With r2SCAN+SOC, we obtain for cubic Cu2LaMg (Fm-3m) (+2.4% biaxial strain in the (111) plane) a DOS near EF (about ±0.2 eV) of 0.718 states/eV per atom, a ⟨vF⟩ of 4.253 10⁵ m/s and a mean in-plane stress (negative in compression) of 1.502 GPa.
With DFT-LDA, we obtain for Y4Au3Li (P4/mmm) a DOS near EF (about ±0.2 eV) of 0.723 states/eV per atom.
Calculations on Ti6O (P-31m) with r2SCAN-L yield a DOS near EF (about ±0.2 eV) of 0.742 states/eV per atom.
Calculations on tetragonal Ru2SrGeAs (I4mm) (+2% biaxial strain in the (001) plane) with v2-sregTM yield a DOS near EF (about ±0.2 eV) of 0.482 states/eV per atom.
With HSE06 hybrid DFT, we obtain for tetragonal GaAgHf4 (I422) a DOS near EF (about ±0.2 eV) of 0.864 states/eV per atom.
Calculations on orthorhombic NiWB (Cmcm) with HSE06 hybrid DFT yield a DOS near EF (about ±0.2 eV) of 0.361 states/eV per atom.
Calculations on orthorhombic NbTaP2 (Pmm2) (+1.5% biaxial strain in the (010) plane, other dimensions held) with DFT (PBEsol) yield a DOS near EF (about ±0.2 eV) of 0.114 states/eV per atom, an energy relative to the unstrained structure of 9.730 meV atom⁻¹ and a mean in-plane stress (negative in compression) of 6.535 GPa.
Calculations on hexagonal SnPdY (P-62m) (on the lattice of LaPdSn) with HSE06 hybrid DFT yield a DOS near EF (about ±0.2 eV) of 0.324 states/eV per atom.
With MS2, we obtain for hexagonal VTi2B6 (P6/mmm) a DOS near EF (about ±0.2 eV) of 0.276 states/eV per atom.
With r2SCAN meta-GGA, we obtain for CaCrMnP2 (I-4m2) (-3% biaxial strain in the (100) plane) a DOS near EF (about ±0.2 eV) of 0.533 states/eV per atom, a spin polarization ratio near the Fermi energy of -28.12 % and a largest atomic spin magnetic moment of 2.537 Bohr magnetons.
With HSE06 hybrid DFT, we obtain for ZrPdSn (P63mc) a DOS near EF (about ±0.2 eV) of 0.211 states/eV per atom.
With HSEsol, we obtain for tetragonal Zn3AuZr4 (P4/mmm) a DOS near EF (about ±0.2 eV) of 0.461 states/eV per atom.
Calculations on Nb2IrPt5 (I4/mmm) (-3% uniaxial strain along [100], other dimensions held) with DFT-LDA yield a DOS near EF (about ±0.2 eV) of 0.950 states/eV per atom.
Calculations on orthorhombic InCd2Co4Mn (Pmmm) with DFT (PBEsol) yield a DOS near EF (about ±0.2 eV) of 1.148 states/eV per atom, a spin polarization ratio near the Fermi energy of -35.33 %, an arithmetic mean of the Voigt and Reuss shear moduli of 50.74 GPa, a Hill-averaged Young's modulus of 136.0 GPa, a largest atomic spin magnetic moment of 2.840 Bohr magnetons and a polycrystalline Poisson's ratio ν (Hill average) of 0.340.
Calculations on trigonal VMnInBr6 (P312) with HSE06 hybrid DFT yield a DOS near EF (about ±0.2 eV) of 0.041 states/eV per atom, a spin polarization ratio near the Fermi energy of -51.27 % and a largest atomic spin magnetic moment of 4.626 Bohr magnetons.
Calculations on cubic CrCe3N (Pm-3m) with PBEsol+SOC yield a DOS near EF (about ±0.2 eV) of 2.455 states/eV per atom, a largest atomic spin magnetic moment of 3.360 Bohr magnetons and a largest magnitude of the atomic orbital moment μL of 0.190 Bohr magnetons.
With r2SCAN+rVV10, we obtain for cubic TaSnF6 (Fm-3m) (on the lattice of FeTaF6) a DOS near EF (about ±0.2 eV) of 1.509 states/eV per atom.
With DFT (PBEsol), we obtain for hexagonal Rh3Ru (P-6m2) a DOS near EF (about ±0.2 eV) of 1.350 states/eV per atom, a ⟨vF⟩ of 4.021 10⁵ m/s, an arithmetic mean of the Voigt and Reuss shear moduli of 132.3 GPa, a Hill-averaged Young's modulus of 346.8 GPa, a c11 of 528.8 GPa and a c12 of 190.2 GPa.
Calculations on tetragonal Cu2HfLa (P4/mmm) with HSE06 hybrid DFT yield a DOS near EF (about ±0.2 eV) of 0.814 states/eV per atom and a ⟨vF⟩ of 4.376 10⁵ m/s.
With r2SCAN+D3(BJ)-ATM, we obtain for orthorhombic AlSc3N (Cmmm) a DOS near EF (about ±0.2 eV) of 0.529 states/eV per atom.
Calculations on tetragonal Al3Sc2La (P4/mmm) with DFT (PBEsol) yield a DOS near EF (about ±0.2 eV) of 0.511 states/eV per atom, an arithmetic mean of the Voigt and Reuss shear moduli of 39.02 GPa, a Hill-averaged Young's modulus of 98.60 GPa, a c11 of 84.37 GPa, a c12 of 59.76 GPa and a c13 of 60.19 GPa.
With HSE06 hybrid DFT, we obtain for tetragonal barium diazenide (I4/mmm) a DOS near EF (about ±0.2 eV) of 0.429 states/eV per atom and a ⟨vF⟩ of 6.927 10⁵ m/s.
Calculations on In2Te (R-3m) with r2SCAN meta-GGA yield a DOS near EF (about ±0.2 eV) of 0.319 states/eV per atom.
Calculations on tetragonal MoWSi2 (P4mm) with HSE06 hybrid DFT yield a DOS near EF (about ±0.2 eV) of 0.239 states/eV per atom and a ⟨vF⟩ of 4.785 10⁵ m/s.